| compound | space group | method | mixing energy relative to Ba$_2$SiSe$_4$ and Ba$_2$SiS$_4$ in the P21/m structure [meV per atom] |
|---|---|---|---|
| monoclinic Ba$_2$SiSe$_2$S$_2$ | P2$_1$/m | DFT (PBEsol) | 20.02 |